DFT results

(100) LaCuNiGe₂ surface (P4/nmm, tetragonal), 6.3 Å thick film / HSE06 / calculated bandgap energy 0.0 eV
CaAuCuGe2 (I-4m2) / HSE06 / calculated bandgap energy 0.0 eV